First-principles data

When a complex of a C dopant on an O site and a N dopant on an O site in corundum (Al2O3) (charge +3, atom: Al with 4 O at 1.74 to 1.96 Å, 1 N at 1.99 Å and 1 C at 2.22 Å, 2.0 Å from the defect) is calculated with PBEsol ΔSCF on r²SCAN geometries (remark: such values missed their lab check, which had only other elements), the ΔBE(Al 2p) vs. defect-free bulk is 1.50 eV.
We ran r²SCAN ΔSCF on a Tc dopant on an Al site in AlN (charge 0, atom: Al with 4 N at 1.89 to 1.95 Å, 4.6 Å from the defect) (remark: such values missed their lab check, which had only other elements) and found that its ΔBE(Al 2p) vs. defect-free bulk is 0.27 eV, its initial-state Al 2p binding-energy shift with respect to the pristine crystal is 0.32 eV and its final-state contribution to the Al 2p core-level shift relative to the perfect crystal is -0.05 eV.